Calculated properties

[r2SCAN] hexagonal ruthenium in P6_3/mmc, cleavage along the (11-22) plane, fracture between adjacent planes of atoms initially 1.14 Å apart: density of broken bonds = 59.2 per nm², longitudinal elastic stiffness along the plane's normal = 603 GPa
[r2SCAN] hexagonal hafnium in P6_3/mmc, cleavage along the (0001) plane, fracture between adjacent planes of atoms initially 2.52 Å apart: density of broken bonds = 34.0 per nm², longitudinal elastic stiffness along the plane's normal = 206 GPa